Relaxed structures from a DFT study of C on Si's site at the Frank partial of vacancy type in Si (Fd-3m)

They can include metastable forms and reference structures, such as a clean host or a free molecule. Learned potentials proposed many of the starting structures, and made any amorphous part.

The defect in the dipole's cell (CSi615), relaxed in r2SCAN:
616
Lattice="21.269 -20.057 -2.2998 19.0102 20.057 1.6686 0 0 15.3992" pbc="T T T"
Si 31.858 -7.038 -0.555
Si 34.038 -6.043 -0.589
Si 34.046 -3.648 -0.615
Si 29.583 -3.12 -0.612
Si 36.282 -2.79 -0.623
Si 23 -13.377 -0.361
Si 23.03 -11.024 -0.364
Si 29.714 -10.582 -0.447
Si 25.257 -10.145 -0.392
Si 25.289 -7.783 -0.391
Si 20.734 -7.295 -0.356
Si 27.471 -6.759 -0.424
Si 27.491 -4.372 -0.403
Si 22.924 -4.207 -0.358
Si 18.591 -1.136 -0.363
Si 18.441 -17.278 -0.34
Si 20.715 -16.522 -0.347
Si 20.744 -14.171 -0.341
Si 16.181 -13.328 -0.302
Si 16.197 -10.965 -0.294
Si 18.479 -10.343 -0.328
Si 18.495 -8.024 -0.335
Si 14.017 -6.885 -0.293
Si 20.726 -4.989 -0.35
Si 14.035 -4.549 -0.329
Si 16.341 -4.17 -0.342
Si 22.747 -1.929 -0.277
Si 11.758 -9.725 -0.196
Si 11.728 -7.335 -0.164
Si 24.853 -1.103 -0.208
Si 7.361 -6.058 -0.085
Si 7.394 -3.638 -0.044
Si 9.663 -2.887 -0.047
Si 2.822 -0.381 0.041
Si 24.824 1.154 0
Si 27.103 1.387 0.039
Si 7.315 0.443 0.13
Si 9.551 -0.345 0.243
Si 30.713 0.362 1.084
Si 32.951 -0.428 1.196
Si 30.724 -3.866 1.324
Si 32.91 -2.863 1.308
Si 13.174 -1.365 1.277
Si 39.706 -0.382 1.302
Si 37.458 0.394 1.278
Si 30.717 -6.301 1.372
Si 15.451 -1.138 1.434
Si 30.609 2.888 1.369
Si 32.879 3.647 1.367
Si 32.916 6.064 1.406
Si 26.372 -13.247 1.537
Si 26.399 -10.869 1.525
Si 28.577 -9.863 1.484
Si 28.612 -7.471 1.479
Si 24.122 -7.124 1.542
Si 15.435 1.127 1.526
Si 28.549 7.334 1.488
Si 28.522 9.726 1.519
Si 21.865 -17.287 1.575
Si 24.123 -16.486 1.568
Si 17.32 -14.125 1.613
Si 24.145 -14.121 1.561
Si 19.598 -13.42 1.589
Si 19.625 -11.08 1.591
Si 21.878 -10.308 1.566
Si 15.098 -10.11 1.638
Si 21.898 -7.974 1.565
Si 15.1 -7.762 1.626
Si 17.391 -7.248 1.593
Si 17.414 -4.95 1.584
Si 24.119 -4.795 1.558
Si 19.633 -4.227 1.579
Si 26.286 -3.813 1.555
Si 12.964 -3.655 1.594
Si 19.59 -1.924 1.571
Si 21.726 -1.147 1.638
Si 17.544 1.948 1.603
Si 26.241 4.581 1.646
Si 26.257 6.908 1.608
Si 21.805 10.348 1.647
Si 24.084 10.976 1.614
Si 24.097 13.338 1.623
Si 12.822 -10.672 1.71
Si 21.787 1.147 1.741
Si 23.971 4.067 1.73
Si 17.362 4.226 1.682
Si 12.777 4.425 1.739
Si 19.564 4.999 1.677
Si 19.552 7.305 1.678
Si 14.995 7.808 1.714
Si 21.791 8.028 1.655
Si 15.025 10.168 1.714
Si 17.255 11.039 1.685
Si 17.283 13.392 1.681
Si 19.54 14.18 1.66
Si 19.567 16.533 1.667
Si 21.84 17.29 1.659
Si 8.415 -7.004 1.823
Si 10.658 -6.374 1.786
Si 10.662 -3.954 1.835
Si 26.015 -1.519 1.756
Si 12.803 6.804 1.753
Si 10.565 10.612 1.768
Si 3.979 -3.554 1.909
Si 6.25 -2.803 1.899
Si 3.998 2.803 1.943
Si 10.694 3.154 1.933
Si 6.233 3.667 1.935
Si 6.243 6.063 1.909
Si 8.42 7.068 1.877
Si 6.199 -0.388 2.029
Si 27.63 0.172 2.043
Si 3.961 0.408 1.978
Si 23.982 1.775 2.084
Si 10.569 0.686 2.225
Si 29.67 -0.623 2.969
Si 12.609 -0.114 3.146
Si 34.08 0.403 3.139
Si 34.047 -3.648 3.237
Si 29.573 -3.104 3.239
Si 36.283 -2.789 3.227
Si 36.318 -0.395 3.19
Si 31.859 -7.038 3.294
Si 34.039 -6.043 3.261
Si 34.031 2.817 3.271
Si 36.302 3.567 3.261
Si 29.57 3.898 3.343
Si 31.843 6.988 3.347
Si 29.714 -10.581 3.403
Si 27.477 -6.775 3.415
Si 27.503 -4.396 3.43
Si 16.441 -1.904 3.38
Si 29.593 6.339 3.386
Si 18.442 -17.278 3.51
Si 20.715 -16.522 3.502
Si 20.744 -14.171 3.508
Si 23 -13.379 3.488
Si 16.186 -13.321 3.545
Si 23.03 -11.025 3.484
Si 18.487 -10.329 3.52
Si 25.258 -10.149 3.455
Si 18.508 -8.007 3.513
Si 25.289 -7.788 3.456
Si 20.75 -7.265 3.493
Si 20.755 -4.949 3.499
Si 14.031 -4.552 3.52
Si 16.336 -4.174 3.507
Si 22.962 -4.145 3.491
Si 18.58 -1.139 3.485
Si 18.537 1.16 3.533
Si 14.231 1.585 3.45
Si 25.176 7.772 3.543
Si 25.174 10.115 3.532
Si 27.448 10.663 3.46
Si 16.203 -10.957 3.554
Si 14.015 -6.887 3.556
Si 22.783 -1.851 3.564
Si 20.678 1.924 3.601
Si 27.245 3.645 3.572
Si 13.976 3.87 3.64
Si 20.66 4.232 3.595
Si 16.166 4.819 3.616
Si 22.878 4.956 3.589
Si 16.162 7.146 3.632
Si 22.891 7.253 3.576
Si 18.389 7.991 3.607
Si 18.406 10.323 3.606
Si 13.884 10.889 3.645
Si 20.662 11.088 3.58
Si 13.91 13.266 3.633
Si 20.686 13.429 3.581
Si 16.138 14.135 3.609
Si 22.962 14.138 3.557
Si 16.158 16.499 3.602
Si 18.417 17.297 3.595
Si 11.757 -9.727 3.653
Si 11.727 -7.337 3.685
Si 24.822 -0.815 3.65
C 24.828 1.102 3.719
Si 11.668 7.5 3.692
Si 11.703 9.892 3.687
Si 7.361 -6.058 3.765
Si 7.394 -3.638 3.807
Si 9.663 -2.887 3.803
Si 26.739 1.382 3.818
Si 9.56 6.334 3.801
Si 2.823 -0.382 3.892
Si 0.575 0.392 3.867
Si 7.369 2.88 3.863
Si 9.55 3.901 3.852
Si 7.315 0.442 3.98
Si 9.551 -0.345 4.093
Si 30.732 0.378 4.932
Si 32.966 -0.423 5.039
Si 13.174 -1.366 5.129
Si 37.458 0.394 5.128
Si 30.716 -6.298 5.218
Si 30.721 -3.862 5.167
Si 32.909 -2.859 5.156
Si 39.706 -0.382 5.153
Si 30.618 2.897 5.227
Si 32.887 3.652 5.213
Si 28.576 -9.862 5.334
Si 28.611 -7.469 5.328
Si 15.452 -1.139 5.286
Si 23.98 1.781 5.316
Si 32.921 6.069 5.255
Si 28.549 7.334 5.333
Si 21.865 -17.286 5.425
Si 24.123 -16.485 5.418
Si 24.144 -14.121 5.41
Si 19.597 -13.42 5.437
Si 26.372 -13.247 5.387
Si 19.625 -11.08 5.439
Si 26.398 -10.868 5.375
Si 21.878 -10.308 5.412
Si 21.897 -7.974 5.412
Si 17.395 -7.243 5.441
Si 24.121 -7.125 5.386
Si 17.416 -4.946 5.43
Si 24.117 -4.797 5.404
Si 19.634 -4.226 5.426
Si 26.282 -3.813 5.351
Si 12.965 -3.656 5.444
Si 19.589 -1.925 5.419
Si 15.438 1.127 5.383
Si 28.521 9.726 5.365
Si 17.32 -14.124 5.462
Si 15.109 -10.098 5.487
Si 15.106 -7.753 5.475
Si 26.011 -1.521 5.536
Si 21.724 -1.153 5.483
Si 21.777 1.143 5.486
Si 17.548 1.947 5.459
Si 23.966 4.084 5.459
Si 17.363 4.225 5.53
Si 26.242 4.573 5.499
Si 19.564 4.999 5.519
Si 26.26 6.903 5.464
Si 19.552 7.305 5.526
Si 21.793 8.025 5.505
Si 21.805 10.346 5.501
Si 17.255 11.039 5.536
Si 24.084 10.976 5.465
Si 24.097 13.338 5.474
Si 17.284 13.392 5.532
Si 19.54 14.18 5.512
Si 19.567 16.532 5.517
Si 21.84 17.29 5.51
Si 12.836 -10.653 5.56
Si 10.658 -6.376 5.635
Si 12.778 4.425 5.591
Si 12.804 6.803 5.604
Si 14.995 7.807 5.565
Si 15.026 10.167 5.565
Si 10.566 10.611 5.618
Si 8.415 -7.006 5.672
Si 10.662 -3.955 5.685
Si 6.25 -2.803 5.749
Si 8.42 7.068 5.728
Si 3.98 -3.554 5.76
Si 27.615 0.178 5.806
Si 3.962 0.408 5.829
Si 3.998 2.803 5.793
Si 10.695 3.153 5.784
Si 6.233 3.667 5.785
Si 6.243 6.063 5.76
Si 6.2 -0.388 5.88
Si 10.57 0.686 6.075
Si 29.666 -0.635 6.764
Si 36.319 -0.395 7.041
Si 12.609 -0.114 6.998
Si 34.082 0.405 6.99
Si 31.858 -7.037 7.141
Si 34.038 -6.042 7.11
Si 34.045 -3.647 7.084
Si 29.568 -3.107 7.08
Si 36.282 -2.789 7.076
Si 34.03 2.818 7.121
Si 36.301 3.568 7.11
Si 16.45 -1.899 7.231
Si 29.618 3.968 7.189
Si 29.623 6.386 7.235
Si 31.867 7.015 7.196
Si 22.999 -13.377 7.337
Si 23.029 -11.023 7.333
Si 29.713 -10.581 7.252
Si 25.257 -10.145 7.304
Si 25.287 -7.783 7.303
Si 20.734 -7.295 7.343
Si 27.468 -6.756 7.255
Si 20.725 -4.989 7.349
Si 27.483 -4.368 7.261
Si 22.923 -4.208 7.341
Si 18.593 -1.137 7.336
Si 14.232 1.585 7.303
Si 27.446 10.66 7.308
Si 18.441 -17.277 7.359
Si 20.715 -16.522 7.352
Si 20.743 -14.17 7.358
Si 16.185 -13.324 7.396
Si 16.199 -10.962 7.404
Si 18.481 -10.341 7.37
Si 18.496 -8.022 7.363
Si 14.019 -6.882 7.406
Si 14.036 -4.547 7.371
Si 16.343 -4.169 7.355
Si 22.741 -1.93 7.41
Si 18.603 1.162 7.362
Si 20.761 1.93 7.419
Si 27.315 3.668 7.42
Si 20.661 4.231 7.437
Si 22.893 4.889 7.401
Si 22.906 7.203 7.402
Si 25.179 7.765 7.393
Si 25.173 10.11 7.382
Si 20.663 11.088 7.43
Si 20.687 13.429 7.432
Si 22.962 14.138 7.407
Si 18.418 17.295 7.446
Si 11.761 -9.721 7.503
Si 11.73 -7.332 7.535
Si 24.845 -1.104 7.486
Si 24.824 1.162 7.452
Si 13.979 3.87 7.491
Si 16.169 4.817 7.466
Si 16.164 7.145 7.482
Si 11.669 7.5 7.543
Si 18.392 7.989 7.456
Si 11.703 9.891 7.537
Si 18.408 10.322 7.456
Si 13.885 10.888 7.496
Si 13.91 13.265 7.484
Si 16.139 14.134 7.46
Si 16.159 16.498 7.452
Si 7.361 -6.06 7.614
Si 7.395 -3.639 7.656
Si 9.664 -2.887 7.653
Si 2.822 -0.382 7.742
Si 0.575 0.392 7.717
Si 27.093 1.379 7.717
Si 7.369 2.88 7.714
Si 9.55 3.901 7.703
Si 9.561 6.334 7.652
Si 7.317 0.442 7.831
Si 9.555 -0.344 7.945
Si 30.713 0.368 8.764
Si 32.954 -0.422 8.882
Si 30.721 -3.865 9.011
Si 32.907 -2.858 9.003
Si 13.18 -1.363 8.98
Si 39.705 -0.381 9.002
Si 37.458 0.395 8.978
Si 30.715 -6.299 9.064
Si 15.457 -1.139 9.135
Si 30.616 2.904 9.07
Si 32.886 3.652 9.064
Si 32.921 6.071 9.105
Si 26.371 -13.245 9.236
Si 26.397 -10.866 9.223
Si 28.573 -9.855 9.179
Si 28.605 -7.459 9.17
Si 24.121 -7.128 9.238
Si 26.3 -3.842 9.228
Si 15.466 1.127 9.219
Si 28.556 7.345 9.185
Si 28.524 9.733 9.216
Si 21.864 -17.286 9.275
Si 24.122 -16.485 9.268
Si 17.32 -14.126 9.313
Si 24.143 -14.12 9.26
Si 19.597 -13.422 9.288
Si 19.624 -11.083 9.29
Si 21.877 -10.311 9.264
Si 15.109 -10.098 9.338
Si 21.896 -7.979 9.263
Si 15.106 -7.753 9.325
Si 17.395 -7.243 9.292
Si 17.416 -4.945 9.282
Si 24.116 -4.802 9.255
Si 19.633 -4.226 9.278
Si 12.967 -3.653 9.295
Si 19.602 -1.921 9.271
Si 21.743 -1.15 9.334
Si 17.583 1.942 9.289
Si 26.252 4.562 9.344
Si 26.268 6.896 9.312
Si 21.804 8 9.339
Si 21.811 10.327 9.341
Si 24.085 10.972 9.314
Si 24.097 13.335 9.323
Si 12.836 -10.651 9.41
Si 26.05 -1.558 9.416
Si 21.718 1.15 9.382
Si 23.862 1.903 9.423
Si 17.369 4.219 9.377
Si 23.949 4.172 9.359
Si 12.781 4.424 9.442
Si 19.569 4.995 9.369
Si 19.558 7.301 9.373
Si 14.998 7.805 9.416
Si 15.027 10.166 9.416
Si 17.257 11.037 9.387
Si 17.284 13.39 9.382
Si 19.542 14.176 9.364
Si 19.568 16.53 9.369
Si 21.84 17.29 9.36
Si 8.416 -7.004 9.523
Si 10.66 -6.373 9.485
Si 10.664 -3.953 9.535
Si 12.805 6.803 9.455
Si 10.565 10.612 9.466
Si 3.979 -3.556 9.609
Si 6.25 -2.805 9.599
Si 3.998 2.803 9.643
Si 10.696 3.154 9.635
Si 6.232 3.667 9.635
Si 6.242 6.064 9.609
Si 8.419 7.069 9.577
Si 6.199 -0.389 9.729
Si 27.67 0.139 9.707
Si 3.961 0.408 9.679
Si 10.578 0.687 9.928
Si 29.706 -0.66 10.639
Si 12.624 -0.104 10.846
Si 34.074 0.404 10.837
Si 34.043 -3.646 10.932
Si 29.583 -3.124 10.936
Si 36.28 -2.789 10.925
Si 36.314 -0.394 10.888
Si 31.855 -7.037 10.99
Si 34.036 -6.042 10.959
Si 34.03 2.818 10.971
Si 36.301 3.567 10.96
Si 29.62 3.97 11.036
Si 31.869 7.017 11.047
Si 29.709 -10.572 11.101
Si 27.475 -6.775 11.115
Si 27.502 -4.396 11.129
Si 16.452 -1.901 11.082
Si 14.263 1.586 11.147
Si 29.625 6.388 11.085
Si 18.439 -17.278 11.21
Si 20.713 -16.523 11.203
Si 20.743 -14.172 11.209
Si 22.999 -13.379 11.188
Si 16.185 -13.325 11.246
Si 23.029 -11.026 11.184
Si 18.481 -10.342 11.22
Si 25.256 -10.148 11.155
Si 18.496 -8.023 11.214
Si 25.288 -7.788 11.156
Si 20.734 -7.296 11.193
Si 20.725 -4.99 11.2
Si 14.035 -4.549 11.221
Si 16.34 -4.171 11.207
Si 22.924 -4.21 11.191
Si 18.594 -1.137 11.188
Si 18.564 1.163 11.236
Si 25.18 7.764 11.242
Si 25.176 10.109 11.231
Si 27.448 10.664 11.16
Si 16.199 -10.962 11.255
Si 14.018 -6.883 11.256
Si 22.745 -1.932 11.265
Si 24.848 -1.103 11.338
Si 20.709 1.932 11.304
Si 27.317 3.673 11.274
Si 13.986 3.868 11.339
Si 20.658 4.235 11.295
Si 16.177 4.813 11.316
Si 22.877 4.942 11.292
Si 16.169 7.141 11.331
Si 22.895 7.24 11.278
Si 18.397 7.984 11.306
Si 18.41 10.317 11.306
Si 13.884 10.889 11.345
Si 20.67 11.069 11.279
Si 13.909 13.266 11.332
Si 20.691 13.415 11.281
Si 16.138 14.135 11.309
Si 22.962 14.136 11.256
Si 16.157 16.499 11.301
Si 18.416 17.297 11.294
Si 11.761 -9.721 11.354
Si 11.729 -7.332 11.385
Si 24.832 1.161 11.429
Si 11.668 7.501 11.391
Si 11.702 9.893 11.385
Si 7.361 -6.06 11.465
Si 7.395 -3.639 11.506
Si 9.664 -2.888 11.502
Si 9.559 6.336 11.502
Si 2.821 -0.382 11.592
Si 0.573 0.393 11.568
Si 27.109 1.384 11.581
Si 7.368 2.881 11.563
Si 9.549 3.902 11.552
Si 7.317 0.442 11.678
Si 9.553 -0.345 11.791
Si 30.726 0.366 12.624
Si 32.961 -0.424 12.738
Si 13.179 -1.362 12.826
Si 37.452 0.393 12.828
Si 30.717 -6.303 12.919
Si 30.726 -3.873 12.869
Si 32.91 -2.861 12.856
Si 39.701 -0.382 12.852
Si 30.617 2.903 12.918
Si 32.886 3.652 12.914
Si 28.574 -9.856 13.037
Si 28.606 -7.462 13.034
Si 15.456 -1.138 12.986
Si 32.921 6.071 12.956
Si 28.555 7.344 13.035
Si 21.864 -17.286 13.124
Si 24.123 -16.485 13.118
Si 24.144 -14.12 13.11
Si 19.596 -13.423 13.139
Si 26.371 -13.245 13.087
Si 19.623 -11.083 13.141
Si 26.397 -10.866 13.076
Si 21.877 -10.312 13.114
Si 21.896 -7.979 13.114
Si 17.395 -7.244 13.142
Si 24.122 -7.128 13.09
Si 17.416 -4.946 13.133
Si 24.118 -4.801 13.106
Si 19.633 -4.226 13.128
Si 26.303 -3.842 13.081
Si 12.967 -3.653 13.143
Si 19.605 -1.921 13.122
Si 15.462 1.127 13.089
Si 28.524 9.732 13.067
Si 17.318 -14.127 13.164
Si 15.108 -10.099 13.188
Si 15.105 -7.754 13.176
Si 21.746 -1.149 13.19
Si 21.717 1.151 13.246
Si 17.579 1.943 13.173
Si 17.369 4.22 13.234
Si 23.949 4.17 13.226
Si 26.25 4.564 13.2
Si 19.569 4.994 13.227
Si 26.267 6.897 13.162
Si 19.557 7.301 13.23
Si 21.803 8 13.222
Si 21.811 10.327 13.207
Si 17.256 11.037 13.234
Si 24.084 10.973 13.163
Si 24.097 13.335 13.173
Si 17.284 13.39 13.23
Si 19.541 14.177 13.208
Si 19.567 16.53 13.215
Si 21.839 17.29 13.209
Si 12.835 -10.654 13.261
Si 10.659 -6.375 13.336
Si 26.054 -1.557 13.267
Si 12.78 4.423 13.287
Si 12.805 6.803 13.302
Si 14.998 7.805 13.262
Si 15.026 10.166 13.263
Si 10.563 10.614 13.315
Si 8.416 -7.006 13.374
Si 10.663 -3.953 13.385
Si 6.25 -2.803 13.448
Si 23.86 1.904 13.387
Si 8.417 7.074 13.426
Si 3.98 -3.554 13.458
Si 3.962 0.409 13.528
Si 3.998 2.804 13.493
Si 10.695 3.152 13.482
Si 6.232 3.668 13.484
Si 6.241 6.066 13.459
Si 6.2 -0.388 13.577
Si 27.671 0.142 13.568
Si 10.569 0.685 13.774
Si 29.706 -0.659 14.494
Si 36.312 -0.395 14.743
Si 12.608 -0.113 14.693
Si 34.071 0.401 14.695
Si 34.026 2.816 14.823
Si 36.298 3.566 14.811
Si 16.449 -1.9 14.931
Si 29.617 3.965 14.887
Si 29.623 6.384 14.935
Si 31.866 7.014 14.898
Si 14.231 1.586 14.995
Si 27.447 10.66 15.011
Si 18.598 1.162 15.109
Si 27.313 3.675 15.128
Si 25.176 7.768 15.09
Si 25.172 10.112 15.08
Si 20.662 11.089 15.128
Si 20.687 13.429 15.129
Si 22.962 14.138 15.106
Si 16.156 16.499 15.15
Si 18.416 17.296 15.143
Si 20.755 1.929 15.191
Si 13.979 3.871 15.189
Si 20.662 4.23 15.152
Si 16.169 4.819 15.165
Si 22.895 4.887 15.186
Si 16.163 7.146 15.18
Si 22.904 7.202 15.153
Si 11.668 7.501 15.239
Si 18.391 7.989 15.157
Si 11.702 9.893 15.234
Si 18.407 10.322 15.155
Si 13.884 10.889 15.193
Si 13.908 13.266 15.181
Si 16.137 14.135 15.158
Si 9.56 6.336 15.349
Si 0.574 0.392 15.416
Si 7.368 2.881 15.412
Si 9.549 3.902 15.4
